compound, space group, case, functional, theoretical largest energy gap near the Fermi level [eV], theoretical HOMO-LUMO energy gap ΔEHL [eV]
indium gallium aluminum phosphide InGaAl2P4, P-4m2, -, HSE06, 2.224, 2.224
MgSnPAs, I212121, "calcium atom occupying a magnesium lattice site, site fraction 1/10", HSE06, 1.744, 1.744
cadmium indium oxide, I41/amd, "selenium atom occupying a cadmium lattice site, site fraction 1/4", optPBE-vdW, 1.095, 0.000
CN, Pnnm, -, DD-PBE0, 5.524, 5.524